Calculated properties

TaW3S7Te (P3m1), neutral S interstitial, 36-atom cell, from the pure elements
functional: LDA
remark: doubtful: it includes the strain energy of another functional's geometry
energy of formation: -0.62 eV

IrNiSi (P4/nmm, no. 129), neutral Si antisite on the Ni site (SiNi), calculated in a cell of 24 atoms
functional: r2SCAN
mean outward relaxation of the nearest neighbours around the defect: -0.005 Å
displacement d_max of the most displaced host atom: 0.192 Å

Mg2YPd (Cmcm, no. 63), (001)-oriented surface, 12.4 Å thick film
functional: HSE06
work function: 3.21 eV

TaRh4Al5 (P4/mmm, no. 123), (110)-oriented surface, 4.2 Å thick film
functional: HSE06
computed energy band gap: 0.00 eV

BaCaTi2O6 (Pmm2, no. 25)
functional: r2SCAN
mean atomic volume: 12.3 Å3/atom

HgZn2SSe2 (I-4m2, no. 119), (100)-oriented surface, 8.0 Å thick film
functional: TASK
VBM depth below vacuum: 5.60 eV

Ni4Cu4Zn (I4/mmm, no. 139), Au at the Cu position (AuCu), sublattice concentration 1/12
functional: r2SCAN
a-axis length: 7.530 Å
c lattice constant: 3.599 Å
average distance from the dopant site to its 12 nearest neighbors: 2.575 Å
change in cell volume per atom: 2.333 %

In4Se3S, neutral In vacancy (site 8 of 8) in a sheet, 32-atom cell
functional: r2SCAN+rVV10
remark: doubtful: the cells may differ in a second way, such as a distortion that only some of them made, so their differences needn't come from the stated change
total spin moment per cell: 1 μB
max. atomic spin moment m_s: 0.206 μB